Simulation summary

DFT-r2SCAN gives trigonal C3Cr6GaLiMg (P3m1) a formation energy of 0.0 eV/atom.